First-principles data

Crystal, Space group, Case, Method, Remark, ΔE_f [eV]
WIr7, Fm-3m, "neutral vacancy on the W sublattice, 32-atom cell, Ir-rich growth conditions", DFT-r2SCAN, doubtful, 0.79
MgLa9Sn2, P4/mmm, "neutral La interstitial, 24-atom cell, chemical potentials of the pure elements", r2SCAN+SOC, doubtful: it includes the strain energy of another functional's geometry, 1.66
Ga6N2P3As, P3m1, "neutral P vacancy (site 1 of 3), 36-atom cell, from the pure elements", DFT-HSE06, doubtful: it includes the strain energy of another functional's geometry, 3.09
ScV2Ga4, I4/mmm, "neutral vacancy on the Ga sublattice, 28-atom cell, chemical potentials of the pure elements", DFT-r2SCAN, -, 2.46
Sr2ZnIn2, C2/m, "neutral vacancy on the In sublattice (next to 2 Zn), 30-atom cell, chemical potentials of the pure elements", MACE-MPA-0 (machine-learned potential), -, 1.24
TiPt3Te8, P-3m1, "neutral Te vacancy (site 1 of 4), 36-atom cell, from the pure elements", optPBE-vdW, doubtful: it includes the strain energy of another functional's geometry, 1.26
Co3Ni2O8, C2/m, "neutral vacancy on the O sublattice (next to 3 Co), 26-atom cell, chemical potentials of the pure elements", DFT-r2SCAN, doubtful, 2.99
Bi2Sb4Se4Te5, P1, "neutral Se on the Sb site (site 2 of 4), 30-atom cell, chemical potentials of the pure elements", DFT (LDA), doubtful: it includes the strain energy of another functional's geometry, 1.28